- otherwise H-covered Si(001)-2×1, band of the Sb-H stretch of SbH2 bonded to Ge (2 modes per cell) at the reacting site after the step SbH3(g) → SbH2* + H* (at the two atoms of one dimer (bare Ge and bare Ge)), 2.4 nm² cell: PBEsol (remark: not checked against measurements; the product may have lower forms) per-cell infrared absorption intensity for light polarized normal to the surface 4.9 km/mol
- α-cristobalite SiO$_{2}$(101) surface with 4.9 single silanol groups per nm², band of the torsion of OH bonded to Si (one mode per cell) at the reacting site before the step O-HfCl3* + NH3 → O-HfCl2(NH2)* + HCl (earlier: HfCl4 binds at O-H and loses Cl as HCl), 1.6 nm² surface cell: PBEsol (remark: not checked against measurements; rough, from few k-points) sum of the two in-plane components of the infrared intensity per cell 110 km/mol